First-principles data

| Formula | Case | Method | Remark | Result |
|---|---|---|---|---|
| SiGe (F-43m) with Mn replacing 3.12% of the Si atoms (7.3×10²⁰ cm⁻³) | atomically ordered alloy, neutral dopants on a regular lattice, r2SCAN cell of the dopant-free crystal, SOC off | LAK on r2SCAN geometries | not checked against measurements; its carriers are neither clearly free nor bound | dopant-induced CB edge shift (host-core reference) 0.048 eV; spectral weight retained by the conduction band edge 90 %; Mn contribution to the conduction band minimum 7.7 %; exchange splitting of the conduction band minimum (minority minus majority spin) -0.079 eV |
| Si3Ge (space group P-4m2) in which Cd replaces 6.25% of the Ge atoms (7.5×10²⁰ cm⁻³) | atomically ordered alloy, neutral dopants on a regular lattice, r2SCAN cell of the dopant-free crystal, SOC off | HSE06 on r2SCAN geometries | not checked against measurements; its carriers are neither clearly free nor bound | dopant-induced CB edge shift (host-core reference) 0.093 eV; spectral weight retained by the conduction band edge 95 %; Cd contribution to the conduction band minimum 2.7 % |
| 4H-SiC (space group P6₃mc) with 1.56% of the C atoms replaced by Bi (7.6×10²⁰ cm⁻³) | dopants: neutral and periodic, site: hexagonal, neighbors: 4 Si, lattice: undoped r2SCAN, site symmetry: 3m, SOC: off | r²SCAN | not checked against measurements; another form is close in energy, and other methods may prefer it | dopant-induced CB edge shift (host-core reference) -0.087 eV; spectral weight retained by the conduction band edge 85 %; Bi contribution to the conduction band minimum 2.1 % |
| diamond (Fd-3m) with 3.12% of the C atoms replaced by Ga (5.5×10²¹ cm⁻³) | periodic neutral impurities, r2SCAN lattice of the undoped host, spin-orbit coupling neglected | r²SCAN | not checked against measurements; its carriers are neither clearly free nor bound | dopant-induced CB edge shift (host-core reference) 0.231 eV; spectral weight retained by the conduction band edge 88 %; Ga contribution to the conduction band minimum 5.9 % |